First-principles data

## CaNiSi (P4/nmm)
PBEsol+DMFT results
largest screened d-shell local moment in the paramagnetic phase: 0.052 Bohr magnetons
largest equal-time local magnetic moment of any d shell: 0.957 Bohr magnetons
QP mass enhancement: 1.129

## orthorhombic Ba2SrCaO8 (Immm, No. 71)
PBEsol results
remark: doubtful: the cell and its end members may not have kept one structure
BaSrO4–BaCaO4 mixing energy (Cmmm endmembers as reference): -5.006 meV atom⁻¹